| compound | case | theory | remark | Zn dopant segregation energy from the center of the film (negative favors segregation) [eV per Zn] |
|---|---|---|---|---|
| a free-standing (100) film of 6 cation layers cut from polar orthorhombic (Pca21) Hf0.5Zr0.5O2 | polar axis c, Hf and Zr in alternate planes, 1×2 cell, bare, doped with 1 Zn for Hf and 1 O vacancy per 51 Å² cell, dopants in the second cation layer at the face with the lower vacuum level before doping | one-shot HSE06 on r2SCAN+rVV10 orbitals and geometries | the same calculation in r2SCAN+rVV10 missed its lab check; the doped film is only metastable with the dopants in the middle; includes a rearrangement of a face with the dopants in the middle | -0.554 |